Computed values

Compound	Symmetry	Case	Method	Result
rhombohedral LuScPdB3C3Bi	R3	-	DFT (r2SCAN)	volume 14.4 Å³ per atom
trigonal CaTiVCo2Sb3	P3m1	temperature: 300	Boltzmann equation in PET-MAD, on a structure that the potential relaxed and DFT didn't	share of the lattice thermal conductivity that is tunnelling between modes at 300 K by the Boltzmann equation in a learned potential 2.44 %; share of the heat-carrying phonons' scattering that is by four-phonon collisions at 300 K by the Boltzmann equation in a learned potential 6.7 %; free path beyond which half of the heat is carried at 300 K by the Boltzmann equation in a learned potential 39.6 nm; lattice thermal conductivity along a at 300 K by the Boltzmann equation in a learned potential 6.43 W/(m K); lattice thermal conductivity along b at 300 K by the Boltzmann equation in a learned potential 6.43 W/(m K); lattice thermal conductivity along c at 300 K by the Boltzmann equation in a learned potential 3.57 W/(m K)
monoclinic Sr3AuSn3	C2/m	-	DFT (r2SCAN)	net moment 0.00 μB per atom
monoclinic Rb3MoN3	C2/m	(11-1) facet	DFT (r2SCAN)	ionization potential 2.09 eV
tetragonal ordered Mg0.25Zn0.75Se	I-42m	-	r2SCAN+rVV10	net moment 0.00 μB per atom
Na3Li29Cu10Al22	I-43m	-	DFT (r2SCAN)	shear modulus 38 GPa; Young's modulus 92 GPa
rhombohedral V4Mo3	R-3	-	DFT (r2SCAN)	energy of formation -0.10 eV per atom
hexagonal HfBr2 (hafnium(II) bromide)	P63/mmc	-	HSE06+D3	calculated band gap 1.00 eV